First-principles data

According to r2SCAN+rVV10, Ta3S2 [I4/mmm, no. 139] has an exfoliation energy of 35.6 meV Å⁻², an energy of exfoliation of 78 meV/atom, a monolayer density of states at the Fermi level of 0.32 per eV per atom, a single-layer work function Φ of 3.90 eV and a layer thickness z_max − z_min from atomic coordinates of 5.31 angstrom.
According to r2SCAN+rVV10, C22H18CuLu2N2O18 [P-1, no. 2] has an exfoliation energy of 18.0 meV Å⁻², an energy of exfoliation of 25 meV/atom, an ionization potential of the 2D sheet of 5.37 eV and an electron affinity EEA of the free-standing monolayer of 3.39 eV.
At the r2SCAN+rVV10 level, SbSe2O6 [R3, no. 146] shows an exfoliation energy of 17.8 meV Å⁻², an energy of exfoliation of 42 meV/atom, a monolayer density of states at the Fermi level of 0.23 per eV per atom, a single-layer work function Φ of 4.14 eV and a layer thickness z_max − z_min from atomic coordinates of 4.05 angstrom.
At the r2SCAN+rVV10 level, Hf2Se3S3 [Pm, no. 6] shows an exfoliation energy of 19.3 meV Å⁻², an energy of exfoliation of 47 meV/atom and an exfoliation energy for a more favorable stacking order of 19.6 meV Å⁻².
According to r2SCAN+U+rVV10, Mn3HgCl8 [R-3m, no. 166] has an exfoliation energy of 12.4 meV Å⁻², an energy of exfoliation of 50 meV/atom and an ionization potential of the 2D sheet of 7.41 eV.
At the r2SCAN+rVV10 level, ZrHSeBr [R3m, no. 160] shows an exfoliation energy of 20.9 meV Å⁻², an energy of exfoliation of 58 meV/atom, a work function difference ΔΦ between the two faces of the monolayer of 1.35 eV and a layer thickness z_max − z_min from atomic coordinates of 3.66 angstrom.
According to r2SCAN+rVV10, AgYP2S6 [P-31c, no. 163] has an exfoliation energy of 15.4 meV Å⁻², an energy of exfoliation of 53 meV/atom, an ionization potential of the 2D sheet of 6.48 eV and an electron affinity EEA of the free-standing monolayer of 3.99 eV.
At the r2SCAN+rVV10 level, GaBiO3 [R-3, no. 148] shows an exfoliation energy of 19.6 meV Å⁻², an energy of exfoliation of 45 meV/atom and an ionization potential of the 2D sheet of 4.96 eV.
At the r2SCAN+rVV10 level, NiSr2Si [R3m, no. 160] shows an exfoliation energy of 47.6 meV Å⁻², an energy of exfoliation of 174 meV/atom, a single-layer work function Φ of 2.99 eV, a layer thickness z_max − z_min from atomic coordinates of 3.90 angstrom and a relaxation strain of the exfoliated layer of 2.0 %.
According to r2SCAN+U+rVV10, MnAg2KBr8 [P-1, no. 2] has an exfoliation energy of 14.6 meV Å⁻², an energy of exfoliation of 72 meV/atom, an ionization potential of the 2D sheet of 6.74 eV and an electron affinity EEA of the free-standing monolayer of 6.63 eV.
At the r2SCAN+rVV10 level, Sm2Te5 [Cmcm, no. 63] (remark: 4f levels left out) shows an exfoliation energy of 22.9 meV Å⁻², an energy of exfoliation of 31 meV/atom, a monolayer density of states at the Fermi level of 0.17 per eV per atom, a single-layer work function Φ of 4.98 eV and a layer thickness z_max − z_min from atomic coordinates of 18.33 angstrom.
At the r2SCAN+rVV10 level, PtPdSe4 [C2/m, no. 12] shows an exfoliation energy of 25.5 meV Å⁻², an energy of exfoliation of 103 meV/atom and an ionization potential of the 2D sheet of 5.82 eV.
At the r2SCAN+rVV10 level, Al2Ca2Se5 [P-3m1, no. 164] shows an exfoliation energy of 14.7 meV Å⁻², an energy of exfoliation of 23 meV/atom, an ionization potential of the 2D sheet of 5.34 eV, an electron affinity EEA of the free-standing monolayer of 3.87 eV and a layer thickness z_max − z_min from atomic coordinates of 13.39 angstrom.
At the r2SCAN+rVV10 level, VS2 [P63/mmc, no. 194] (layer: kind 1 of 2) shows an exfoliation energy of 22.1 meV Å⁻², an energy of exfoliation of 65 meV/atom, an ionization potential of the 2D sheet of 5.72 eV and an electron affinity EEA of the free-standing monolayer of 5.63 eV.
At the r2SCAN+rVV10 level, NiS6F2 [C2/m, no. 12] shows an exfoliation energy of 22.9 meV Å⁻², an energy of exfoliation of 74 meV/atom, an ionization potential of the 2D sheet of 5.95 eV and an electron affinity EEA of the free-standing monolayer of 4.14 eV.
According to r2SCAN+rVV10, AlBiS3 [Ama2, no. 40] has an exfoliation energy of 11.9 meV Å⁻², an energy of exfoliation of 29 meV/atom and an exfoliation energy for a more favorable stacking order of 15.3 meV Å⁻².